Computed values

Ca2ZrPbO6 (P21/c)
functional: r²SCAN
mean distance between the calcium site and the 8 closest atoms: 2.576 Å

Ca<sub>2</sub>ZrBiO<sub>6</sub> (P2<sub>1</sub>/c)
functional: PBEsol
mean distance between the calcium site and the 8 closest atoms: 2.577 Å